Calculated properties

When NiKRbP2 (space group Cmcm) is calculated with DFT-r2SCAN, the cell volume per atom is 25.2 Å3/atom.
When Ni5Zr3Ca2Sb5 (space group I-4m2) is calculated with DFT-PBE, the net spin moment is 0.00 μ_B/atom.
When Pt6BeB (space group Fm-3m) (no spin) is calculated with DFT-r2SCAN, the E_form is 0.37 eV per atom.
We ran r²SCANh on cubic perovskite barium zirconium oxide and found that its theoretical VBM–CBM gap is 4.58 eV. In experiments on it, the band gap is 5.3 eV (cubic perovskite).
When WFe2O6 (space group P42/mmc) is calculated with DFT-PBE, the density is 2.12 g/cm³, the decomposition energy (negative if stable) is 161 meV/atom and the E_coh is 5.62 eV per atom.
When CaTb3MgSi3 (space group P-31m) is calculated with DFT-r2SCAN (remark: 4f moments left out), the highest magnetic moment on any atom is 0.07 μ_B, the μ0M is 0.05 T, the abs(P(EF)) is 18 % and the ferromagnetic stabilization energy relative to the lowest competing magnetic order is 20 meV per magnetic atom.
When MnLi2N2 (space group P-3m1) is calculated with DFT-r2SCAN, the theoretical Eg^dir is 1.45 eV.
We ran r²SCAN+rVV10 on Rb6NaO2I (space group Fm-3m) and found that its cell volume per atom is 35.9 Å3/atom.